Within r²SCAN, a sheet of BiSb3Se3Te3 is found to have a formation energy of -0.2 eV per atom.

W$_2$SeTe$_3$ (P2$_1$/m) was studied in optB88-vdW, where its formation energy equals -0.1 eV per atom.